Simulation summary

Formula; Space group; Case; Functional; Remark; Result
α-Al2O3; R-3c; interstitial Co, charge +1, 2 unpaired electrons, no free-carrier scattering, 1e20 defects/cm³; PBEsol (partly with r2SCAN force constants) + T-matrix and Boltzmann transport; "the same calculation in r2SCAN missed its lab check on dopants that give free carriers; the defect's scattering is probably a little low; leaves out scattering by the defect's spin or reorientation"; "average defect scattering rate of 2 THz phonons from the force-constant difference alone 0.86 ns⁻¹; average defect scattering rate of 3 THz phonons from the force-constant difference alone 4.8 ns⁻¹; average defect scattering rate of 4 THz phonons from the force-constant difference alone 17 ns⁻¹; average defect scattering rate of 6 THz phonons from the force-constant difference alone 79 ns⁻¹; average defect scattering rate of 8 THz phonons from the force-constant difference alone 140 ns⁻¹; average defect scattering rate of 12 THz phonons from the force-constant difference alone 160 ns⁻¹"
monoclinic zirconia; -; In_{Zr}, charge state -1, free-carrier scattering neglected, defect concentration 1 × 10²⁰ cm⁻³; HSE06 (partly with r2SCAN force constants) + T-matrix and Boltzmann transport; "the same calculation in r2SCAN missed its lab check on dopants that give free carriers; the defect's scattering is probably a little low; the host's anharmonic force constants fit less well than usual"; "average defect scattering rate of 3 THz phonons from the force-constant difference alone 17 ns⁻¹; average defect scattering rate of 4 THz phonons from the force-constant difference alone 30 ns⁻¹; average defect scattering rate of 6 THz phonons from the force-constant difference alone 27 ns⁻¹"
wurtzite GaN; P63mc; interstitial Zn, neutral, 1e20 defects/cm³; r2SCAN + T-matrix and Boltzmann transport; this method missed its lab check; "average defect scattering rate of 1 THz phonons from the force-constant difference alone 0.076 ns⁻¹; average defect scattering rate of 1.5 THz phonons from the force-constant difference alone 0.43 ns⁻¹; average defect scattering rate of 2 THz phonons from the force-constant difference alone 1.7 ns⁻¹; average defect scattering rate of 3 THz phonons from the force-constant difference alone 20 ns⁻¹; average defect scattering rate of 4 THz phonons from the force-constant difference alone 110 ns⁻¹; average defect scattering rate of 6 THz phonons from the force-constant difference alone 100 ns⁻¹"
beta-gallium oxide; C2/m, No. 12; Mo_{Ga}, tetrahedral Ga site, charge state +1, 2 unpaired electrons, free-carrier scattering excluded, 1×10²⁰ cm⁻³ defects; HSE06 (partly with r2SCAN force constants) + T-matrix and Boltzmann transport; "the same calculation in r2SCAN missed its lab check on dopants that give free carriers; the defect's scattering is probably a little low; leaves out scattering by the defect's spin or reorientation; the longest shear waves are probably too slow"; average defect scattering rate of 1 THz phonons from the force-constant difference alone 1.6 ns⁻¹